With DFT (r2SCAN), we obtain for LiBC [P63/mmc] a maximum directional lattice thermal conductivity at 300 K from the Boltzmann transport equation with r2SCAN of 129.39 W m⁻¹ K⁻¹.
Calculations on rhombohedral Lu3Pd4 [R-3] with r²SCAN with the coupling to phonons yield an electronic specific heat coefficient γ calculated with r2SCAN of 6.92 mJ/(mol K²).
Calculations on a (110)-oriented surface of monoclinic Mg2Pd2Ga [C2/c] with DFT (r2SCAN) yield an E_vac − E_F of 3.62 eV.
With DFT (r2SCAN), we obtain for Na3CrF6 [P21/c] (remark: the magnetic order is undecided) a largest local moment of 2.39 μ_B, a net magnetization of 0.29 T and an energy change from FM to the most stable non-FM ordering of 0.0 meV per magnetic atom.